{"formula": "VTi₂Si₂C₅", "sg": "P3m1, trigonal", "case": "under biaxial strain of +3% in the (112̄0) plane, other dimensions fixed", "xc": "AM05", "density of states within about 0.2 eV of the Fermi level [states/eV per atom]": 0.531, "spin polarisation near the Fermi level [%]": 26.26, "largest spin moment on one atom [μB]": 0.365}